beta-Si3N4 (space group P63/m), P on Si's site next to a vacancy of N, charge -3, spin 1/2, on the N site with 3 Si at a mean 1.74 Å, about Cs symmetry, nucleus: N with 3 Si at 1.72 to 1.77 Å, 3.08 Å from the atom with the most spin, mean of 2 alike by HSE06 (remark: its atoms moved far from the named sites) → isotropic hyperfine parameter A_iso of ¹⁴N 15.0 MHz, dipolar hyperfine coupling T of ¹⁴N (A∥ = A_iso + 2T) 1.74 MHz, ¹⁴N quadrupole coupling constant e²qQ/h -2.44 MHz, nuclear quadrupole coupling asymmetry η 0.17, atomic spin population (Voronoi partitioning) 0.039 electrons, site-projected net spin of s character (PAW sphere) 0.005 electrons